Computed values

Task: estimate the r2SCAN+rVV10 shifted to the HSE06 gap result for C24H18Cl2N2PdS2 (P-1).
Answer: n(0) 2.06, ε$_∞$ 4.24, n(589 nm) 2.85, birefringence in the long-wavelength limit 0.383, birefringence Δn at 589 nm 2.228 and photon energy at which the direct absorption coefficient reaches 1 μm⁻¹ 2.01 eV

Q: What does r2SCAN+rVV10 shifted to the HSE06 gap give for Cs$_2$Na$_2$ZrTe$_4$ (C222, no. 21)?
A: The n(0) is 2.16, the ε$_∞$ is 4.67, the n(589 nm) is 2.37, the birefringence in the long-wavelength limit is 0.077, the birefringence Δn at 589 nm is 0.119 and the photon energy at which the direct absorption coefficient reaches 1 μm⁻¹ is 2.74 eV.